Calculated properties

gas-phase reaction Cr(CO)5(NCMe) → Cr(CO)4(NCMe) + CO, NCMe: acetonitrile by PBE0-D3(BJ) -> Cr-C distance to the leaving ligand in the reactant 1.888 Å, total Wiberg-Mayer bond order to the leaving ligand 0.79, relaxed force constant of the bond that breaks 233 N/m, Bader charge on the leaving ligand in the reactant -0.23 e, electronic dissociation energy to unrelaxed fragments 187 kJ/mol
amorphous InGaZnO4 with 6.9 OH per nm², Si atom (bonded to 3 C, and to O of the surface) of intact adsorbed SiMe3Cl, coverage 0.86 per nm² by r2SCAN on r2SCAN+rVV10 geometries (remark: one small patch, and a learned potential made the glass; the surface is metastable, as it has a lower form; partly dissociated, with a bond stretched by over 18%; at best metastable, as a reacted form is lower) -> Bader charge of Si (ground state) 2.80 e, Bader charge of Si (with the core hole, counting its charge) 1.87 e, adsorbate's gain of Bader electrons with the core hole (which overstates the charge transfer) 0.22